Calculated properties

A Hf substitutional on Ta (Hf_{Ta}) in TaNbW6 in P4/mmm, no. 123 (1/4 substitution) was studied in PBEsol, where its density of states within about 0.4 eV of the Fermi energy equals 0.432 states/eV per atom. Within WC, PdCoO2 delafossite is found to have a density of states within about 0.4 eV of the Fermi energy of 0.331 states/eV per atom. A neutral vacant Zn site (Va_{Zn}) (site 4 of 4) in HgZn2Te3 in Pm, no. 6 (24-atom simulation cell) was studied in r2SCAN, where its avg. 1NN radial relaxation around the defect (+ outward, − inward) equals -0.124 Å and its largest host-atom relaxation distance equals 0.272 Å. Within HSE06+BSE, a sheet of GaAlSeS in P3m1, no. 156 (layer count 1) is found to have a binding energy of the lowest zero-momentum exciton of 0.601 eV and an energy of the first bright exciton of 2.634 eV. Within r2SCAN+D4, a neutral S antisite on the P site (S_{P}) in a sheet of AlPSiS (48-atom simulation cell) is found to have a largest single-site spin moment (m_max) of 0.042 Bohr magnetons. Ta5Pd in Cmmm, no. 65 was studied in r2SCAN, where its average volume per atom equals 17.5 Å^3/atom. Within SevenNet-l3i5 (machine-learned potential), BaCaCu2Si2 in P-3m1, no. 164 is found to have a Hill-averaged shear modulus GH of 25.06 GPa, a Young's modulus (Voigt–Reuss–Hill average) of 66.31 GPa, a C11 of 105.2 GPa, a C12 of 51.61 GPa, a C13 of 46.48 GPa and a C33 of 73.42 GPa. A sheet of Ca3Cu2O4Br2 in I4/mmm, no. 139 (2-layer) was studied in LDA (remark: doubtful), where its work function Φ equals 6.08 eV. Within r2SCAN, MgPt2Ni in P4/mmm, no. 123 is found to have a density of states within about 0.4 eV of the Fermi energy of 0.628 states/eV per atom, a spin polarization near the Fermi level of -42.21 % and a largest single-site spin moment (m_max) of 0.890 Bohr magnetons. platinum monoboride (PtB) in R-3m, no. 166 was studied in optB88-vdW (remark: doubtful), where its density of states within about 0.4 eV of the Fermi energy equals 0.233 states/eV per atom. a Mg2Pd3Sb(10-10) slab in P-3m1, no. 164 (3.9 Å thick layer) was studied in LDA, where its work function Φ equals 3.94 eV. Within PBEsol, a Mo substitutional on Si (Mo_{Si}) in Hf3Si2 in P4/mbm, no. 127 (1/12 substitution) is found to have a density of states within about 0.4 eV of the Fermi energy of 0.670 states/eV per atom. A neutral vacant Sn site (Va_{Sn}) in CaSn2Sb in P4/mmm, no. 123 (32-atom simulation cell) was studied in r2SCAN, where its avg. 1NN radial relaxation around the defect (+ outward, − inward) equals -0.105 Å and its largest host-atom relaxation distance equals 0.190 Å. Within OFR2, a neutral vacant C site (Va_{C}) in CeC3O6H3 in R3m, no. 160 (26-atom supercell, elemental reference states) (remark: doubtful: it includes the strain energy of another functional's geometry) is found to have an E_f of 1.13 eV. Within HSE06, HfIrCoIn in F-43m, no. 216 is found to have a magnetic moment per atom of 0.25 Bohr magnetons per atom. Within HSE06, AgP3O8 in C2/m, no. 12 is found to have an average volume per atom of 12.7 Å^3/atom.